Simulation summary

formula	symmetry	method	result
Ba3GaSn3	C2/m	DFT (r2SCAN)	shortest Ga–Sn bond length 2.80 Å; shortest Sn–Sn distance 2.97 Å; shortest Ba–Sn bond length 3.35 Å; shortest Ba–Ga bond length 3.60 Å
Sm3Os2O10	P-1	DFT (r2SCAN)	shortest Os–O bond length 1.87 Å; shortest Sm–O bond length 2.32 Å
NaPd6InO8	Pm-3	DFT (r2SCAN)	shortest Pd–O bond length 2.03 Å; shortest In–O bond length 2.35 Å; shortest Na–O bond length 2.62 Å
Sr2Rh	Fm-3m	DFT (r2SCAN)	shortest Sr–Rh bond length 3.16 Å
MnPt2Cu6	C2/m	DFT (r2SCAN)	shortest Cu–Cu distance 2.50 Å; shortest Mn–Pt bond length 2.60 Å
Ba3Mg3Ag2	Pnma	DFT (r2SCAN)	shortest Mg–Ag bond length 2.87 Å; shortest Ba–Mg bond length 3.45 Å; shortest Ba–Ag bond length 3.49 Å
Fr3BAs2	C2/c	r²SCAN+rVV10	shortest B–As bond length 1.87 Å; shortest Fr–B bond length 3.48 Å
Y2NbIr4Ge3	P-4m2	DFT (r2SCAN)	shortest Ir–Ge bond length 2.43 Å; shortest Nb–Ir bond length 2.56 Å; shortest Y–Ge bond length 3.12 Å
FeCoPd3	P2_1/m	DFT (r2SCAN)	shortest Co–Pd bond length 2.56 Å; shortest Fe–Co bond length 2.64 Å; shortest Fe–Pd bond length 2.65 Å
Ba6RhPtAu2	R3	DFT (r2SCAN)	shortest Ba–Rh bond length 3.07 Å; shortest Ba–Pt bond length 3.15 Å; shortest Ba–Au bond length 3.28 Å
Y2ScZrO	P4/mmm	DFT (r2SCAN)	shortest Sc–O bond length 2.16 Å; shortest Y–O bond length 2.51 Å; shortest Y–Zr bond length 3.31 Å
Pb3GeO5	P2_1	DFT (r2SCAN)	shortest Ge–O bond length 1.75 Å; shortest Pb–O bond length 2.20 Å